DFT results

1. monoclinic HfO2 (P21/c), Os on Hf's site, in its lowest form at each charge: hybrid DFT (HSE06) (remark: not checked against measurements) relaxation volume in charge state 0 -1.4 Å^3
2. 3C-SiC (F-43m), Ru_Si, ground-state configuration in each charge state: hybrid DFT (HSE06) (remark: not checked against measurements) relaxation volume for q = +1, E_F at the VBM 4.3 Å^3, relaxation volume (charge state +1, electron reservoir at the CBM) 3.9 Å^3, min. slope of formation energy vs. (001) biaxial tensile strain across orientational variants of the defect, q = +1, E_F = VBM -92 meV/%, maximum dE_f/dε over defect orientations for biaxial tensile strain in the (001) plane, q = +1, E_F at the VBM -62 meV/%, lowest slope of formation energy vs. tensile strain among defect orientations, uniaxial stress along [110], charge +1, Fermi level at the valence band maximum -49 meV/%, max. dE_f/dε over orientations (uniaxial stress ∥ [110], tensile ε > 0, q = +1, E_F = E_VBM) -33 meV/%